Computed values

[r2SCAN] Sc at the fcc Cu Σ17(410)[001] symmetric tilt grain boundary, substituting for Cu 2.2 Å from the boundary plane, one solute atom per 0.79 nm² (remark: this method missed its lab check): energy of the segregated solute minus that of the solute on a substitutional site in bulk Cu = -0.21 eV
[TASK] Ge vacancy near the Ge/Si(001) interface with the Ge pseudomorphic, 0.7 Å into the Ge from interface 1, at a site bonded to 2 Ge + 2 Si (remark: one site in one model; the same calculation in HSE06 missed its lab check): defect effective U parameter centered on charge state -1 = 0.24 eV